Relaxed structures from a DFT study of the reaction AsH3(g) → AsH2* + H* (dissociative adsorption; AsH2 goes to the Al atom and H to the N atom) at two bonded surface atoms (bare Al and bare N) on clean AlN(10-10)

They can include metastable forms, forms that only their symmetry keeps from distorting, and reference structures, such as a clean host or a free molecule. Many lattices were held, and may come from another functional. Learned potentials proposed many of the starting structures, and made any amorphous part.

A slab (48 Al, 1 As, 19 H and 48 N atoms), relaxed in r2SCAN+rVV10 with the first 48 atoms held:
116
Lattice="12.4152 0 0 0 9.9456 0 0 0 25" pbc="T T F"
H 0 4.48 6
H 3.104 4.48 6
H 6.208 4.48 6
H 9.311 4.48 6
H 0 9.453 6
H 3.104 9.453 6
H 6.208 9.453 6
H 9.311 9.453 6
H 0 2.213 6.542
H 3.104 2.213 6.542
H 6.208 2.213 6.542
H 9.311 2.213 6.542
H 0 7.186 6.542
H 3.104 7.186 6.542
H 6.208 7.186 6.542
H 9.311 7.186 6.542
Al 0 0 7.501
Al 3.104 0 7.501
Al 6.208 0 7.501
Al 9.311 0 7.501
N 0 1.898 7.501
N 3.104 1.898 7.501
N 6.208 1.898 7.501
N 9.311 1.898 7.501
Al 0 4.973 7.501
Al 3.104 4.973 7.501
Al 6.208 4.973 7.501
Al 9.311 4.973 7.501
N 0 6.871 7.501
N 3.104 6.871 7.501
N 6.208 6.871 7.501
N 9.311 6.871 7.501
Al 1.552 2.486 8.397
Al 4.656 2.486 8.397
Al 7.76 2.486 8.397
Al 10.863 2.486 8.397
N 1.552 4.385 8.397
N 4.656 4.385 8.397
N 7.76 4.385 8.397
N 10.863 4.385 8.397
Al 1.552 7.459 8.397
Al 4.656 7.459 8.397
Al 7.76 7.459 8.397
Al 10.863 7.459 8.397
N 1.552 9.357 8.397
N 4.656 9.357 8.397
N 7.76 9.357 8.397
N 10.863 9.357 8.397
N 1.557 1.873 10.179
N 4.656 1.87 10.173
N 7.754 1.873 10.179
N 10.863 1.871 10.176
Al 1.554 4.932 10.196
Al 4.656 4.932 10.196
Al 7.758 4.932 10.196
Al 10.863 4.934 10.196
N 1.55 6.844 10.175
N 4.656 6.844 10.174
N 7.761 6.844 10.175
N 10.863 6.846 10.176
Al 1.553 9.911 10.196
Al 4.656 9.911 10.193
Al 7.759 9.911 10.196
Al 10.863 9.908 10.198
Al 0.002 2.477 11.041
Al 9.309 2.477 11.041
Al 3.103 7.447 11.038
Al 6.208 7.447 11.038
Al 0 7.451 11.041
Al 9.311 7.451 11.041
Al 3.116 2.478 11.059
Al 6.195 2.479 11.058
N 0 4.362 11.086
N 3.103 4.364 11.084
N 6.208 4.364 11.084
N 9.311 4.362 11.086
N 0.002 9.336 11.09
N 3.105 9.332 11.087
N 6.206 9.332 11.086
N 9.309 9.335 11.09
N -0.001 1.846 12.875
N 9.313 1.846 12.875
N 3.112 1.851 12.879
N 6.199 1.851 12.877
N 0 6.822 12.874
N 3.102 6.819 12.869
N 6.21 6.819 12.869
N 9.311 6.821 12.874
Al 3.103 9.899 12.945
Al 6.209 9.899 12.943
Al 0.002 4.921 12.955
Al 3.115 4.913 12.954
Al 6.197 4.912 12.954
Al 9.308 4.921 12.956
Al 0.002 9.894 12.962
Al 9.31 9.894 12.962
Al 1.557 2.592 13.5
Al 7.754 2.59 13.499
Al 10.863 2.594 13.513
Al 1.554 7.562 13.509
Al 4.656 7.551 13.506
Al 7.757 7.563 13.51
Al 10.863 7.561 13.514
Al 4.655 2.562 13.664
N 1.553 4.341 13.724
N 4.656 4.345 13.728
N 7.757 4.339 13.726
N 10.863 4.344 13.725
N 1.558 9.312 13.738
N 4.657 9.305 13.735
N 7.754 9.313 13.738
N 10.864 9.31 13.731
As 4.673 1.354 15.967
H 3.564 0.404 16.298
H 5.848 0.477 16.273
H 4.665 2.163 17.249

A slab (48 Al, 1 As, 19 H and 48 N atoms), relaxed in r2SCAN+rVV10 with the first 48 atoms held:
116
Lattice="12.4152 0 0 0 9.9456 0 0 0 25" pbc="T T F"
H 0 4.48 6
H 3.104 4.48 6
H 6.208 4.48 6
H 9.311 4.48 6
H 0 9.453 6
H 3.104 9.453 6
H 6.208 9.453 6
H 9.311 9.453 6
H 0 2.213 6.542
H 3.104 2.213 6.542
H 6.208 2.213 6.542
H 9.311 2.213 6.542
H 0 7.186 6.542
H 3.104 7.186 6.542
H 6.208 7.186 6.542
H 9.311 7.186 6.542
Al 0 0 7.501
Al 3.104 0 7.501
Al 6.208 0 7.501
Al 9.311 0 7.501
N 0 1.898 7.501
N 3.104 1.898 7.501
N 6.208 1.898 7.501
N 9.311 1.898 7.501
Al 0 4.973 7.501
Al 3.104 4.973 7.501
Al 6.208 4.973 7.501
Al 9.311 4.973 7.501
N 0 6.871 7.501
N 3.104 6.871 7.501
N 6.208 6.871 7.501
N 9.311 6.871 7.501
Al 1.552 2.486 8.397
Al 4.656 2.486 8.397
Al 7.76 2.486 8.397
Al 10.863 2.486 8.397
N 1.552 4.385 8.397
N 4.656 4.385 8.397
N 7.76 4.385 8.397
N 10.863 4.385 8.397
Al 1.552 7.459 8.397
Al 4.656 7.459 8.397
Al 7.76 7.459 8.397
Al 10.863 7.459 8.397
N 1.552 9.357 8.397
N 4.656 9.357 8.397
N 7.76 9.357 8.397
N 10.863 9.357 8.397
N 1.558 1.879 10.181
N 4.656 1.871 10.168
N 7.754 1.879 10.18
N 10.863 1.875 10.181
Al 1.551 4.93 10.194
Al 4.656 4.938 10.185
Al 7.76 4.93 10.194
Al 10.863 4.933 10.199
N 1.552 6.841 10.177
N 4.656 6.846 10.177
N 7.759 6.841 10.177
N 10.863 6.844 10.179
Al 1.55 9.916 10.193
Al 4.656 9.913 10.193
Al 7.761 9.916 10.193
Al 10.863 9.91 10.195
Al 0.004 2.477 11.049
Al 9.306 2.477 11.05
Al 0 7.452 11.045
Al 3.1 7.462 11.035
Al 6.211 7.461 11.035
Al 9.311 7.451 11.045
Al 3.123 2.463 11.071
Al 6.19 2.464 11.069
N 0.003 4.363 11.092
N 3.116 4.358 11.085
N 6.196 4.358 11.084
N 9.308 4.363 11.092
N 0 9.336 11.084
N 3.1 9.34 11.077
N 6.212 9.34 11.077
N 9.312 9.336 11.084
N 0.002 1.851 12.884
N 3.121 1.87 12.88
N 6.191 1.87 12.875
N 9.308 1.851 12.885
Al 3.062 4.918 12.899
Al 6.25 4.918 12.899
N 0.002 6.817 12.88
N 3.104 6.81 12.872
N 6.208 6.81 12.872
N 9.309 6.816 12.88
Al 3.099 9.919 12.946
Al 6.213 9.919 12.945
Al -0.001 4.917 12.965
Al 9.311 4.916 12.966
Al 0 9.896 12.955
Al 9.312 9.896 12.955
Al 1.566 2.577 13.529
Al 7.744 2.575 13.532
Al 10.863 2.587 13.525
Al 1.553 7.567 13.516
Al 4.656 7.588 13.47
Al 7.758 7.567 13.516
Al 10.863 7.56 13.519
N 1.559 4.335 13.733
N 4.656 4.341 13.709
N 7.752 4.333 13.733
N 10.863 4.338 13.733
N 1.555 9.314 13.715
N 4.656 9.32 13.675
N 7.757 9.314 13.713
N 10.864 9.309 13.721
Al 4.658 2.418 13.846
H 4.655 4.623 14.692
H 3.704 0.932 16.2
H 5.867 1.129 16.174
As 4.689 2.087 16.295

A slab (48 Al, 1 As, 19 H and 48 N atoms), relaxed in r2SCAN+rVV10 with the first 48 atoms held:
116
Lattice="12.4152 0 0 0 9.9456 0 0 0 25" pbc="T T F"
H 0 4.48 6
H 3.104 4.48 6
H 6.208 4.48 6
H 9.311 4.48 6
H 0 9.453 6
H 3.104 9.453 6
H 6.208 9.453 6
H 9.311 9.453 6
H 0 2.213 6.542
H 3.104 2.213 6.542
H 6.208 2.213 6.542
H 9.311 2.213 6.542
H 0 7.186 6.542
H 3.104 7.186 6.542
H 6.208 7.186 6.542
H 9.311 7.186 6.542
Al 0 0 7.501
Al 3.104 0 7.501
Al 6.208 0 7.501
Al 9.311 0 7.501
N 0 1.898 7.501
N 3.104 1.898 7.501
N 6.208 1.898 7.501
N 9.311 1.898 7.501
Al 0 4.973 7.501
Al 3.104 4.973 7.501
Al 6.208 4.973 7.501
Al 9.311 4.973 7.501
N 0 6.871 7.501
N 3.104 6.871 7.501
N 6.208 6.871 7.501
N 9.311 6.871 7.501
Al 1.552 2.486 8.397
Al 4.656 2.486 8.397
Al 7.76 2.486 8.397
Al 10.863 2.486 8.397
N 1.552 4.385 8.397
N 4.656 4.385 8.397
N 7.76 4.385 8.397
N 10.863 4.385 8.397
Al 1.552 7.459 8.397
Al 4.656 7.459 8.397
Al 7.76 7.459 8.397
Al 10.863 7.459 8.397
N 1.552 9.357 8.397
N 4.656 9.357 8.397
N 7.76 9.357 8.397
N 10.863 9.357 8.397
N 1.557 1.874 10.178
N 4.656 1.871 10.173
N 7.754 1.874 10.18
N 10.863 1.871 10.176
Al 1.553 4.933 10.195
Al 4.656 4.933 10.196
Al 7.758 4.933 10.196
Al 10.864 4.935 10.196
N 1.55 6.844 10.175
N 4.656 6.844 10.175
N 7.761 6.844 10.175
N 10.863 6.846 10.177
Al 1.553 9.911 10.195
Al 4.656 9.911 10.193
Al 7.758 9.912 10.196
Al 10.863 9.908 10.198
Al 0.002 2.477 11.04
Al 9.309 2.478 11.041
Al 3.103 7.446 11.038
Al 6.208 7.448 11.039
Al 0 7.451 11.041
Al 9.311 7.451 11.041
Al 3.116 2.48 11.057
Al 6.195 2.479 11.06
N 0 4.362 11.087
N 3.103 4.365 11.083
N 6.208 4.364 11.084
N 9.312 4.363 11.086
N 0.002 9.336 11.09
N 3.105 9.331 11.085
N 6.206 9.333 11.087
N 9.309 9.336 11.09
N 9.311 1.848 12.876
N 12.414 1.847 12.874
N 3.113 1.851 12.874
N 6.198 1.852 12.88
N 0.001 6.822 12.875
N 3.101 6.82 12.869
N 6.21 6.82 12.869
N 9.312 6.822 12.875
Al 3.103 9.9 12.941
Al 6.208 9.901 12.947
Al 0.003 4.921 12.957
Al 3.115 4.913 12.954
Al 6.197 4.914 12.954
Al 9.311 4.922 12.955
Al 0.001 9.895 12.96
Al 9.309 9.895 12.961
Al 1.558 2.59 13.497
Al 7.753 2.592 13.503
Al 10.863 2.594 13.512
Al 1.554 7.564 13.51
Al 4.655 7.552 13.507
Al 7.758 7.562 13.51
Al 10.863 7.563 13.514
Al 4.655 2.565 13.663
N 1.555 4.338 13.727
N 4.656 4.347 13.727
N 7.758 4.342 13.723
N 10.864 4.343 13.727
N 1.558 9.315 13.737
N 4.654 9.306 13.737
N 7.754 9.313 13.737
N 10.863 9.312 13.731
As 4.557 1.372 15.969
H 3.344 0.524 16.204
H 5.622 0.398 16.369
H 4.504 2.189 17.244
